Crystal	Case	Theory	Remark	O 1s BE shift (initial state only) vs. mean O BE of the defect-free film [eV]	Initial-state contribution to the O 1s binding energy shift, referenced to the same atom with no defect present [eV]
amorphous indium gallium zinc oxide with an atomic ratio of In:Ga:Zn = 1:1:4	O atom (bonded to 4 Zn; 3.66 Å from the defect) at an O vacancy (charge 0; the missing O was bonded to 1 In, 1 Ga and 1 Zn; nearest metals In at 1.9 Å, Zn at 2.0 Å, Ga at 2.0 Å, Zn at 3.2 Å and Zn at 3.3 Å)	r²SCAN	not checked against measurements; a learned potential made the glass; it may ionize in a larger cell; with the core hole its sign may differ	-0.02	-0.09